Within PET-OMat-S (machine-learned potential), Ga_As^0 (site 2 of 2) in AsGa3P2 (Cm) (36-atom supercell, referenced to the pure elements) is found to have a defect formation energy of 2.06 eV.